r²SCAN gives Sc2AuGe2 (P4/mbm) (remark: metallic, and in good metals electrons carry most of the heat) a B/G ratio of 1.95, a P-wave velocity V_P of 4.81 km/s, a v_t of 2.66 km/s, an average acoustic velocity of 2.96 km/s, a T_Debye of 333 K and a minimum lattice thermal conductivity κ_min of 0.81 W/mK.
r²SCAN predicts that rhombohedral CoBiS₂ (#166) has a formation energy of -0.4 eV per atom.
r²SCAN+rVV10 predicts that triclinic C₁₂H₃₂Au₂Cl₈N₂O₆ (#2) has an average Bader volume of N of 10.4 Å3, an average Bader volume of H of 5.3 Å3, an average Bader volume of Au of 21.2 Å3, an average Bader volume of C of 7.4 Å3, an average Bader volume of O of 14.8 Å3 and an average Bader volume of Cl of 30.7 Å3.
r²SCAN gives monoclinic In₂MgBa₂ (#12) a reflectivity (450 nm) of 50 %, a reflectivity (550 nm) of 51 %, a reflectivity (633 nm) of 48 % and a reflectivity (650 nm) of 48 %.
r²SCAN+U predicts that Rb2UCl5 (Pnma) has a ⟨q_Bader⟩(Rb) of 0.87 e, a ⟨q_Bader⟩(U) of 2.15 e and a ⟨q_Bader⟩(Cl) of -0.78 e.
r²SCAN gives tetragonal Cu₂Zr₂Mg (#127) an elastic constant C11 of 149 GPa, an elastic constant C12 of 74.7 GPa, an elastic constant C13 of 97.0 GPa, an elastic constant C33 of 117 GPa, an elastic constant C44 of 43.7 GPa and an elastic constant C66 of 60.6 GPa.
r²SCAN+rVV10 gives monoclinic C₆H₅Br₃Se (#15) an average Bader volume of C of 12.1 Å3, an average Bader volume of H of 6.6 Å3, an average Bader volume of Se of 20.3 Å3 and an average Bader volume of Br of 34.4 Å3.
HSE06 predicts that monoclinic Pu₂YK₃Se₆ (#12) has a theoretical direct gap E_g^dir of 2.59 eV.